| formula | case | theory | remark | result |
|---|---|---|---|---|
| the aqueous cleavage of the Si-Ge bond of SiH(OH)2-GeH3 (a cluster model of SiGe) by water | 3 further explicit waters, in pure water, associative path | ωB97M-V/SMD//B3LYP-D4 | this method missed its lab check | reactant-complex free energy at 25 °C, referenced to the free reactants 8.6 kJ/mol; ΔG for forming the first intermediate, an adduct, from the separate reactants at 25 °C 52.2 kJ/mol; Gibbs free energy of TS2 (Si–Ge bond cleavage) relative to the separated reactants at 25 °C 74.4 kJ/mol; ΔG(IM2) relative to isolated reactants (bond cleaved, new group on central atom, T = 25 °C) 63.6 kJ/mol; Gibbs free energy of intermediate 3 (bond cleaved, new group on the central atom) relative to the separated reactants at 25 °C 49.0 kJ/mol; Gibbs energy ΔG of the post-reactive complex relative to the reactants at infinite separation (25 °C) -87.0 kJ/mol |
| Si-C bond-breaking step in the wet etch of Si(OH)₃-CH₃ (low-k organosilicate glass cluster model) by aqueous F⁻ with NH₄⁺ | 3 further explicit waters, etchant at 1 mol/L, its parts already together, associative path | LC-ωPBE-D3(BJ)/SMD//B3LYP-D4 | this method missed its lab check | reactant-complex free energy at 25 °C, referenced to the free reactants 14.8 kJ/mol; Gibbs free energy of the first transition state (Si-F bond formation) relative to the separated reactants at 25 °C 59.1 kJ/mol; G(adduct intermediate) − G(separated reactants) at 25 °C 46.5 kJ/mol; Gibbs free energy change ΔG on going from the separated reactants to the second TS (Si–C scission and hydrogen transfer) at 25 °C 175.5 kJ/mol; Gibbs energy ΔG of the post-reactive complex relative to the reactants at infinite separation (25 °C) -58.5 kJ/mol |
| Zr–N bond scission in Zr(OH)₃-NHZr(OH)₃ (oxidized Zr nitride surface cluster) by aqueous HF in the presence of H₃O⁺ | 3 further explicit waters, etchant at 1 mol/L, its parts already together, a path on which the metal first binds the new group | r²SCAN-D4/SMD//B3LYP-D4 | this method missed its lab check; includes the metal's uptake of water; the metal may hold too few waters; forms with a further bridge, which can be much lower, were left out | reactant-complex free energy at 25 °C, referenced to the free reactants -165.9 kJ/mol; Gibbs free energy of the first transition state (Zr-F bond formation) relative to the separated reactants at 25 °C -154.2 kJ/mol; G_rel of the intermediate after coordination of a new non-water ligand to the metal and before bond cleavage (25 °C, reference: separated reactants) -209.3 kJ/mol; Gibbs energy ΔG of the post-reactive complex relative to the reactants at infinite separation (25 °C) -271.1 kJ/mol |
| hydrolysis of the Si–H bond of the silicon cluster model SiH(SiH₃)₂-H in water | 4 further explicit waters, in pure water, associative path | ωB97M-V/SMD//B3LYP-D4 | this method missed its lab check | reactant-complex free energy at 25 °C, referenced to the free reactants 24.7 kJ/mol; G(adduct intermediate) − G(separated reactants) at 25 °C 117.9 kJ/mol; ΔG(separated reactants → TS2) at 25 °C (2 H transfers with Si–H bond breaking) 123.9 kJ/mol; Gibbs energy ΔG of the post-reactive complex relative to the reactants at infinite separation (25 °C) -25.6 kJ/mol |